Computed values

Within r²SCAN, a neutral missing Ca atom in HgCa [Cmmm, orthorhombic] (32-atom supercell at +1% (110) epitaxial strain) (remark: doubtful) is found to have a DOS within ~0.4 eV of EF of 0.595 states/eV per atom.
B on the Ge site in GeSiS4 [I-4, tetragonal] (site fraction 1/5) was studied in RPBE, where its highest spin magnetic moment among all atomic sites equals 0.109 μ_B.